amorphous HfO2 with 6.7 OH per nm², reaction MoOCl4 → MoOCl3* + Cl*, 1.19 nm² cell, gas at 10 Pa / transition-state theory on rev-vdW-DF2//r2SCAN+rVV10 (remark: this method missed its lab check on sticking probabilities; a lower path may exist; a proton moves first, over the path's highest saddle; one patch of a glass that a learned potential made; other bonds change too) / log10 of the reverse rate constant in s⁻¹ (250 °C) 5.6 / log10 of the reaction probability per collision (250 °C) -3.0